DFT results

formula & system & theory & remark & result \\
\hline
SiBr2Cl2 adsorbed on Si-terminated C54-TiSi2(111) & - & RPBE//rev-vdW-DF2 & the same calculation in rev-vdW-DF2 missed its lab check & surface binding energy of the adsorbate, E$_b$ (negative if bound) 0.24 eV; energy of formation from HCl(g), SiH$_4$(g), HBr(g) and H$_2$(g) -2.44 eV \\
I-transfer step from adsorbed AlHI$_2$ to the Mo(110) surface, AlHI$_2$* → AlHI* + I* & - & harmonic transition-state theory on r2SCAN+rVV10//rev-vdW-DF2 & the same calculation in rev-vdW-DF2 missed its lab check on barriers; a bond is so stretched that an adsorbate may be little more than its pieces & lg(k$_{fwd}$/s⁻¹) at 200 °C 10.0; lg(k$_{fwd}$/s⁻¹) at 300 °C 10.4; lg(k$_{fwd}$/s⁻¹) at 400 °C 10.7 \\
gas-phase dissociative ionization e⁻ + Si(iPr)F2 → Si(iPr)F + F⁺ + 2 e⁻ & - & B2GP-PLYP-D3(BJ)//ωB97X-D3(BJ) & not checked against measurements & thermodynamic energy threshold E$_{thr}$ at 0 K 22.62 eV \\
OH-terminated amorphous SiO$_2$ (4.1 OH nm⁻²) & reaction O-H* + Ru(tmm)(CO)3 → O-Ru(CO)3(tmm·H)* (Ru(tmm)(CO)3 = tricarbonyl(trimethylenemethane)ruthenium) at a full inhibitor layer of (3-aminopropyl)triethoxysilane (bound by APTES + H* → SiC7H18NO2* + C2H6O; 1.4 per nm²), less one molecule per cell,, 1.45 nm² cell & rev-vdW-DF2//r2SCAN+rVV10 & not checked against measurements; one patch of a glass that a learned potential made; the slab has a lower form & energy of the adsorbed products relative to the separated reactants -0.67 eV \\
Langmuir–Hinshelwood step RuCl₄* + BH₂* → RuCl₃* + BH₂Cl* on Ru(0001) & - & r2SCAN+rVV10//rev-vdW-DF2 & this method puts whole depositions too far uphill & reaction energy at infinite separation of the adsorbed species 0.56 eV \\
solution-phase equilibrium [AlF$_2$(H$_2$O)$_4$]⁺ ⇄ [AlF$_2$(OH)(H$_2$O)$_3$] + H⁺ (solvent: water) & - & r2SCAN-D4/SMD//B3LYP-D4 with 12 explicit outer waters & the same calculation in ωB97M-V/SMD missed its lab check; the method's mean absolute error on like measurements is 2.6 log units & pKa (25 °C) 4.6 \\
vacuum-separated HfO$_2$ (111) slab containing 5 cation planes and constructed from the non-centrosymmetric orthorhombic structure (space group Pca2_1) & polar axis c, with 3 H2O taken up on each face and 1 × (H⁺ taken off on the positive face and H⁺ added on the negative face) per 45 Å² cell & PBEsol on r2SCAN+rVV10 geometries & not checked against measurements; sensitive to the arrangement of H & vacuum-level shift on going from the negatively to the positively polarised face 0.87 eV \\
Al/Sc-terminated Al$_3$Sc(111) with adsorbed CH$_3$CH(CH$_3$)CH$_3$ & - & rev-vdW-DF2 & - & vibrational zero-point energy change accompanying adsorption -0.01 eV; net charge of the adsorbed species by Bader analysis -0.07 e; adsorption-induced work function shift Δφ for a surface area of 1.16 nm² per adsorbate -0.23 eV; largest harmonic frequency of the adsorbed species 2996 cm⁻¹ \\